Formula; Symmetry; experimental value; Functional; Result
Bi2O2Te; I4/mmm, No. 139; -; r2SCAN meta-GGA; "calculated density 9.43 g/cm^3; energy above the convex hull of competing phases -7 meV atom⁻¹; cohesive energy of the solid 3.46 eV atom⁻¹"
MgZr3CN3; Pm-3m, No. 221; -; r2SCAN meta-GGA; "calculated density 6.10 g/cm^3; energy above the convex hull of competing phases -16 meV atom⁻¹; cohesive energy of the solid 6.68 eV atom⁻¹; DOS at the Fermi level 0.12 per eV per atom"
PtGa; Pnma; -; r2SCAN meta-GGA; "calculated density 13.10 g/cm^3; energy above the convex hull of competing phases -73 meV atom⁻¹; cohesive energy of the solid 4.95 eV atom⁻¹; DOS at the Fermi level 0.25 per eV per atom"
Sn6SiO8; F-43m, No. 216; -; r2SCAN meta-GGA; "calculated density 5.19 g/cm^3; energy above the convex hull of competing phases 54 meV atom⁻¹; cohesive energy of the solid 4.80 eV atom⁻¹"
Zr2Fe3Al; R-3m, No. 166; -; revTPSS; "calculated density 7.18 g/cm^3; DOS at the Fermi level 0.68 per eV per atom"
V3W; R-3m; -; DFT (PBEsol); "calculated density 10.22 g/cm^3; energy above the convex hull of competing phases 10 meV atom⁻¹; DOS at the Fermi level 1.41 per eV per atom"
Ba4HfAs4; P-43n, No. 218; -; r2SCAN meta-GGA; "calculated density 5.34 g/cm^3; energy above the convex hull of competing phases -63 meV atom⁻¹; cohesive energy of the solid 4.26 eV atom⁻¹"
Ag3Cd3Ga11Te20; R3; -; r²SCAN+rVV10; "calculated density 5.85 g/cm^3; energy above the convex hull of competing phases 35 meV atom⁻¹; cohesive energy of the solid 2.98 eV atom⁻¹"
3R-NbS2; R3m, No. 160; density 4.4 g/cm³ (rhombohedral, 298 K); rev-vdW-DF2; "calculated density 4.51 g/cm^3; energy above the convex hull of competing phases 10 meV atom⁻¹; DOS at the Fermi level 0.94 per eV per atom"
GaAlN2; P3m1; -; r²SCAN+rVV10; "calculated density 4.77 g/cm^3; energy above the convex hull of competing phases 8 meV atom⁻¹; cohesive energy of the solid 5.28 eV atom⁻¹"
GaRhMo3O8; Cc, No. 9; -; r²SCAN+U; "calculated density 6.48 g/cm^3; energy above the convex hull of competing phases 178 meV atom⁻¹"
InN; Pnma, No. 62; "InN (hexagonal, P63mc): density 6.88 g/cm³ (298 K); InN (wurtzite, P63mc): cohesive energy 3.98 eV per atom"; r2SCAN meta-GGA; "calculated density 6.41 g/cm^3; energy above the convex hull of competing phases 122 meV atom⁻¹; cohesive energy of the solid 3.56 eV atom⁻¹; DOS at the Fermi level 0.00 per eV per atom"
CeTaO4; P21/c; -; r2SCAN meta-GGA; "calculated density 8.21 g/cm^3; energy above the convex hull of competing phases 58 meV atom⁻¹; cohesive energy of the solid 7.31 eV atom⁻¹"
IrTa3O9; P6_322, No. 182; -; r2SCAN meta-GGA; "calculated density 8.87 g/cm^3; energy above the convex hull of competing phases 224 meV atom⁻¹; cohesive energy of the solid 6.79 eV atom⁻¹"
Ca2Sc2Hf5Ni6Sn5Bi2Te2; I-4m2, No. 119; -; r2SCAN meta-GGA; "calculated density 8.55 g/cm^3; cohesive energy of the solid 4.94 eV atom⁻¹; DOS at the Fermi level 0.066 per eV per atom"
NaPd2PtO6; Cmmm, No. 65; -; r2SCAN meta-GGA; "calculated density 7.72 g/cm^3; cohesive energy of the solid 3.95 eV atom⁻¹; DOS at the Fermi level 0.208 per eV per atom"